{"formula": "Al(dmap)I2 adsorbed on Al/Ni-terminated NiAl(110)", "case": "dmap: 1-dimethylamino-2-propoxide", "xc": "r²SCAN+rVV10//rev-vdW-DF2", "remark": "the same calculation in rev-vdW-DF2 missed its lab check; a bond is so stretched that an adsorbate may be little more than its pieces; some starts fell apart, so it may be short-lived", "energy of adsorption (negative = exothermic) [eV]": -1.97, "formation energy (against Al(s), CH4(g), H2O(g), NH3(g), HI(g) and H2(g)) [eV]": -0.86}